According to HSE06, Cs2RbNbOF5 in I4mm (remark: doubtful: a missing or small moment may come from starting with too little spin, or none) has a DOS within ~0.4 eV of EF of 0.280 states/eV per atom.

At the r2SCAN level, Hf₃Pd₁₂Ag in P4/mmm, No. 123 shows a DOS within ~0.4 eV of EF of 0.440 states/eV per atom.